Simulation summary

rhombohedral Pd₃TeS₂ in R32, no. 155; GGA-PBEsol; density of states within about 0.4 eV of the Fermi level: 0.560 states/eV per atom
orthorhombic Sc₃CoAl₅ in Amm2, no. 38, point defect v_Al (q = 0) (6-fold site), calculated in a cell of 36 atoms; GGA-PBEsol; density of states within about 0.4 eV of the Fermi level: 0.670 states/eV per atom
Y3GaSi3 in Imm2; HSE; density of states within about 0.4 eV of the Fermi level: 0.351 states/eV per atom
A15 Nb₃Ir, point defect Mg_Ir, site fraction 1/8; GGA-PBEsol; density of states within about 0.4 eV of the Fermi level: 0.802 states/eV per atom
tetragonal HfRh₄Zn₂Si in P4/mmm, no. 123, point defect Ga_Si, site fraction 1/4; r²SCAN+D3(BJ); density of states within about 0.4 eV of the Fermi level: 0.217 states/eV per atom
tetragonal Sr₂Au₃Zn₄Sn in P4̄m2, no. 115, point defect v_Au (q = 0) (4-fold site), calculated in a cell of 30 atoms; GGA-PBEsol; density of states within about 0.4 eV of the Fermi level: 0.437 states/eV per atom
SrCuIn3 in I4mm, Ba substituting for Sr, 1 in 5; BEEF-vdW; density of states within about 0.4 eV of the Fermi level: 0.439 states/eV per atom
monoclinic Ca₂YAu₃ in C2/m, no. 12; r²SCAN+SOC; density of states within about 0.4 eV of the Fermi level: 0.535 states/eV per atom